Simulation summary

When tetragonal Rh$_{2}$LaP$_{2}$ (I4/mmm, tetragonal) is calculated with DFT (r2SCAN), the theoretical energy gap is 0.0 eV.
When hexagonal TaFrCl$_{6}$ (P6$_{3}$mc, hexagonal) is calculated with DD-r2SCANH with spin-orbit coupling, the theoretical energy gap is 6.1 eV.
When trigonal lithium fluorosilicate (P312, trigonal) is calculated with r2SCANh, the theoretical energy gap is 10.7 eV.
When monoclinic TcP$_{2}$O$_{7}$ (P2$_{1}$, monoclinic) is calculated with DFT (r2SCAN), the theoretical energy gap is 2.2 eV.
We ran an optimally tuned hybrid with spin-orbit coupling on cubic lithium bromide (F$\bar{4}$3m, cubic) and found that its theoretical energy gap is 8.2 eV. Experimentally, LiBr (rock salt, Fm-3m) has a band gap of 7.6 eV (mostly low-temperature values).
When R-niobia is calculated with hybrid DFT (HSE06), the theoretical energy gap is 3.7 eV. Measurements on Nb2O5 (phase not stated) find a band gap of 3.4 eV (n-type).
We ran hybrid DFT (HSE06) on tetragonal TiAlKO$_{4}$ (I$\bar{4}$, tetragonal) and found that its theoretical energy gap is 6.2 eV.
We ran r2SCANh on tetragonal BiON$_{3}$ (P4/nmm, tetragonal) and found that its theoretical energy gap is 2.9 eV.